LaCu2GaGe [I4mm] / OFR2 / mean density of states in a window of roughly ±0.2 eV centred on EF 0.373 states/eV per atom
RuRh [P4/nmm] / PBEsol+SOC / mean density of states in a window of roughly ±0.2 eV centred on EF 1.072 states/eV per atom / average band velocity magnitude at EF 5.330 10⁵ m/s